DFT results

Crystal & Space group & Theory & Shear modulus [GPa] & Young's modulus [GPa] \\
\hline
NiPt & R3̄m & DFT-r2SCAN & 104 & 270 \\